{"formula": "Li4SrAs2", "sg": "R-3m", "xc": "PBEsol", "remark": "without LO-TO splitting", "maximum zone-center phonon frequency (no LO-TO splitting) [1/cm]": 427}
{"formula": "Pd2In3", "sg": "P-3m1", "case": "under uniaxial strain of +2% in the [11-20] direction", "xc": "r2SCAN", "remark": "doubtful: the k-mesh, or the interpolation on it, may be too coarse; without LO-TO splitting", "maximum zone-center phonon frequency (no LO-TO splitting) [1/cm]": 178}
{"formula": "SrZnWO5", "sg": "C2/c", "xc": "HISS", "remark": "without LO-TO splitting", "maximum zone-center phonon frequency (no LO-TO splitting) [1/cm]": 975}
{"formula": "GdPdZn2Al", "sg": "Imm2", "xc": "MACE-MPA-0 (machine-learned potential)", "remark": "without LO-TO splitting", "maximum zone-center phonon frequency (no LO-TO splitting) [1/cm]": 229}